Calculated properties

| formula | case | theory | remark | result |
|---|---|---|---|---|
| Ge(OH)3–OGe(OH)3 + H2O (aqueous Ge–O cleavage, GeO2 cluster model) | 1 M etchant, no further explicit water, direct path not via an adduct | ωB97M-V/SMD//B3LYP-D4 | this method missed its lab check | electronic energy change on forming the reactant complex from the isolated reactants -31.0 kJ mol⁻¹; electronic energy of the transition state relative to the separated reactants (Ge-O forms, Ge-O breaks and H transfer) 73.0 kJ/mol; electronic energy of the exit-channel complex relative to the separated-reactant asymptote -27.0 kJ mol⁻¹ |
| aqueous-phase scission of the silicon–oxygen bond in Si(OH)3-OSi(OSiH3)3 (a molecular model for SiO2) by the OH⁻ ion | microsolvated by 3 extra waters, 1 mol/L etchant, associative route | ωB97M-V/SMD//B3LYP-D4 | this method missed its lab check | electronic energy change on forming the reactant complex from the isolated reactants -100.8 kJ mol⁻¹; Eel(TS1) − Eel(separated reactants) for Si–O bond formation with H transfer -46.3 kJ mol⁻¹; electronic energy of the intermediate (IM, adduct) relative to the separated-reactant asymptote -96.7 kJ mol⁻¹; electronic energy ΔE of the second TS (rupture of the Si–O bond) measured from the separated reactants -68.7 kJ mol⁻¹; electronic energy of the exit-channel complex relative to the separated-reactant asymptote -94.3 kJ mol⁻¹ |
| aqueous-phase scission of the tin–oxygen bond in Sn(OH)3-OSn(OH)3 (a molecular model for SnO2) by H3PO4 | no further explicit waters, etchant at 1 mol/L, a path on which the metal first binds the new group | ωB97M-V/SMD//B3LYP-D4 | this method missed its lab check; includes the metal's uptake of water; the metal may hold too few waters; forms with a further bridge, which can be much lower, were left out | electronic energy change on forming the reactant complex from the isolated reactants -73.5 kJ mol⁻¹; Eel(TS1) − Eel(separated reactants) for Sn–O bond formation with H transfer -62.8 kJ mol⁻¹; relative electronic energy of IM1 with the bond uncleaved and a new non-water group on the metal center (separated reactants as zero) -119.2 kJ mol⁻¹; second-TS electronic energy referenced to the separated reactants, Sn-O forms and H transfer -78.0 kJ mol⁻¹; ΔEel of INT2 vs. separated reactants (scissile bond intact, new non-aqua ligand on the metal) -114.6 kJ mol⁻¹; electronic energy of the third saddle point (Sn-O breaking) relative to the separated-reactant limit -95.4 kJ mol⁻¹ |
| H3O⁺-mediated Si–N hydrolysis in the SiN_x cluster model Si(NH2)2(OH)-NHSiH3 in aqueous acid | microsolvated by 6 extra waters, 1 mol/L etchant, associative route | ωB97M-V/SMD//B3LYP-D4 | this method missed its lab check | electronic energy change on forming the reactant complex from the isolated reactants -87.6 kJ mol⁻¹; Eel(TS1, Si-O formation) − Eel(separated reactants) -71.5 kJ mol⁻¹; electronic energy of adduct IM1 with respect to the separated reactants -106.9 kJ mol⁻¹; ΔE(TS2, 2 H transfers) relative to separated reactants -81.6 kJ mol⁻¹; electronic energy of the adduct intermediate IM2 with respect to the separated reactants -96.7 kJ mol⁻¹; E_rel of TS3 (2 H transfers, electronic energy, zero at isolated reactants) -94.2 kJ mol⁻¹ |